{"compound": "Au4InSi", "space_group": "P-1", "method": "SG4", "theoretical bandgap energy [eV]": 0.00}
{"compound": "LiAlSe2 (lithium aluminum selenide)", "space_group": "I-42d", "method": "HSE06", "ΔH_f [eV per atom]": -1.25}
{"compound": "(110) CuSnSb2 surface", "space_group": "I-42d", "system": "10.9 Å thick film", "method": "LDA", "remark": "doubtful: it includes the strain energy of another functional's geometry", "surface energy [J m⁻²]": 0.65}
{"compound": "(001) orthorhombic YVO3 surface", "system": "5.2 Å thick film", "method": "r2SCAN", "conduction band minimum below the vacuum level [eV]": 3.18}
{"compound": "(100) Pd5Zn2Al surface", "space_group": "I4/mmm", "system": "10.0 Å thick film", "method": "PBEsol", "density of states N(E) averaged over approximately E_F ± 0.2 eV [states/eV per atom]": 0.366}
{"compound": "Pd2CuAl", "space_group": "I4/mmm", "system": "(100) surface, 10.0 Å film", "method": "MS0", "remark": "doubtful: it includes the strain energy of another functional's geometry", "surface energy [J m⁻²]": 1.80}
{"compound": "Pd2AgSb", "system": "thin film exposing the (110) face, about 9 Å thick, orientation given in the ordered crystal's axes, with gold in place of the outermost silver", "method": "HSE06", "theoretical bandgap energy [eV]": 0.00}
{"compound": "ZnInAsSe", "space_group": "R3m", "method": "HISS", "theoretical direct band gap [eV]": 1.296, "directionally averaged hole effective mass (harmonic mean) [m_0]": 0.182}
{"compound": "chalcopyrite-type zinc germanium phosphide", "observed": "Debye temperature = 428 K (chalcopyrite, calorimetric, 0 K value, low-temperature specific heat)", "method": "optB88-vdW", "second-order elastic constant C44 [GPa]": 45.63, "ν_VRH": 0.253, "longitudinal acoustic velocity (polycrystalline average) [km/s]": 5.676, "v_t (polycrystal) [km/s]": 3.262, "Debye temperature derived from elastic moduli [K]": 392.0}
{"compound": "Hf3Zr2S6Se4", "space_group": "P3m1", "system": "neutral Se vacancy (site 3 of 4), 45-atom cell", "method": "r2SCAN+D3(BJ)", "total spin magnetic moment of the cell [μ_B]": 1.958, "maximum local spin moment [μ_B]": 0.309}
{"compound": "CaCuPtO4", "space_group": "Imma", "system": "fluorine incorporated on the oxygen sublattice (F_O) (4-fold site), substitution level 1/16", "method": "LDA+U", "total spin magnetic moment of the cell [μ_B]": 3, "maximum local spin moment [μ_B]": 0.571}
{"compound": "Ta2W", "space_group": "C2/m", "system": "Nb substituting for W, 1 in 12", "method": "WC", "density of states N(E) averaged over approximately E_F ± 0.4 eV [states/eV per atom]": 0.970}
{"compound": "Li2Al2SeTe3", "space_group": "C2", "method": "AM05", "conduction-band effective mass [m_0]": 0.35}
{"compound": "ordered In0.875Ga0.125Se", "space_group": "R3m", "method": "r2SCAN+D3(BJ)", "ΔH_f [eV per atom]": -0.66}
{"compound": "Fr2ThI6", "space_group": "P-3m1", "method": "PBEsol", "remark": "doubtful", "directionally averaged hole effective mass (harmonic mean) [m_0]": 1.006}
{"compound": "(10-10) HfTaN2 surface", "space_group": "P-3m1", "system": "7.7 Å thick film", "method": "PBEsol", "surface energy [J m⁻²]": 1.92}
{"compound": "Mg2Ir3Sb", "space_group": "P-3m1", "method": "rev-vdW-DF2", "remark": "doubtful: it includes the strain energy of another functional's geometry", "ΔH_f [eV per atom]": -0.04}
{"compound": "(010) Ba2N2At surface", "space_group": "C2/c", "system": "6.6 Å thick film", "method": "HISS", "density of states N(E) averaged over approximately E_F ± 0.2 eV [states/eV per atom]": 0.264}
{"compound": "(10-10) YRhZn surface", "space_group": "P-62m", "system": "6.1 Å thick film", "method": "HSE06", "remark": "doubtful: it includes the strain energy of another functional's geometry", "surface energy [J m⁻²]": 1.41}
{"compound": "(100) ordered Sr0.5Ca0.5Te2 surface", "space_group": "P4/nbm", "system": "10.3 Å thick film", "method": "N12", "conduction band minimum below the vacuum level [eV]": 3.53}
{"compound": "Si3GeSn2", "space_group": "P3m1", "system": "phosphorus incorporated on the tin sublattice (P_Sn) (site 1 of 4), substitution level 1/12", "method": "PBEsol", "density of states N(E) averaged over approximately E_F ± 0.4 eV [states/eV per atom]": 0.195}
{"compound": "2H-tungsten ditelluride", "system": "neutral tungsten vacancy (V_W), 24-atom simulation cell", "method": "r2SCAN+rVV10", "average nearest-neighbor outward relaxation at the defect site [Å]": -0.040, "largest displacement magnitude among host-lattice atoms [Å]": 0.335}
{"compound": "Rb2ThAg2Se4", "space_group": "C2/m", "system": "neutral silver vacancy (V_Ag), 27-atom supercell, elemental reference states", "method": "r2SCAN+D3(BJ)-ATM", "defect formation enthalpy ΔH_f [eV]": 1.13}
{"compound": "ordered MoSe1.75S0.25", "space_group": "R3m", "system": "two-dimensional crystal, 1L", "method": "HSE06+D3", "theoretical direct band gap [eV]": 2.066}